Simulation summary

orpiment (arsenic(III) sulfide), -1.2% strain applied along the [001] axis by revM11 => calculated minimum direct band gap 8.065 eV [experiment: unstrained As2S3 (phase not stated): smallest direct gap 2.8 eV (single crystal, absorption)]
Cd₂HgSe₂Te in Cm by Stillinger-Weber (force field) => bulk elastic modulus 49 GPa
BaNiF6 in R-3m, +4.5% biaxial strain in the (0001) plane by DD-r2SCANH => calculated band-gap energy 6.2 eV
CuNiPt₂ in P1̄ by HSEsol (remark: doubtful) => net magnetic moment μ 0.4 Bohr magnetons per atom